formula	space group	method	volume [Å³/atom]
Mg6VO8	Fm-3m	r2SCAN+U	9.9